NaHClF [Pmn21] by r2SCAN → mixing enthalpy with respect to Pnnm NaHF2 and Pnnm NaHCl2 7.317 meV per atom